compound, symmetry, functional, remark, energy of mixing from MgCl2 and CdCl2 in the P-3m1 structure [meV/atom]
MgCd2Cl6, "P-31m, No. 162", DFT-LDA, doubtful: it includes the strain energy of another functional's geometry, 5.975